Calculated properties

- gaseous InF3(OMe2), name: (dimethyl ether)trifluoroindium: ωB97M-V//ωB97X-D3(BJ) In 5s character of the added electron's orbital in the dissociated anion 49 %, In 5p character of the added electron's orbital in the dissociated anion 23 %, F 2p character of the added electron's orbital in the dissociated anion 22 %, portion of the attached electron's MO in the fragmented anion not spanned by the occupied free-atom shells 5 %, root-mean-square radius of the orbital occupied by the excess electron in the dissociated anion 1.8 Å